According to TPSS, a (001) slab of galena (PbS) [Fm-3m, #225] (8.9 Å slab) has an electron affinity of 3.36 eV. As measured, PbS (Fm-3m) has an electron affinity of 4.6 eV (300 K).